* rhombohedral MgAl₂Se₄ (0001) deposited on cubic C (111): r2SCAN+rVV10 with HSE06 band edges valence offset (film less substrate) 0.00326 eV, conduction offset (film less substrate) -3.34 eV
* orthorhombic LaPtGe₂(111) [Cmcm]: r²SCAN surface energy 1.07 J/m²
* tetragonal Rb₂HgO₂ (110)/cubic Si (110): r2SCAN+rVV10 work of separation 1.88 J/m², shortest distance across 1.60 Å, interface dipole -2.57 eV
* cubic ScAl₃ (100)/cubic NdSb (100): r2SCAN+rVV10 work of separation 1.38 J/m², shortest distance across 2.85 Å, contact potential 0.423 eV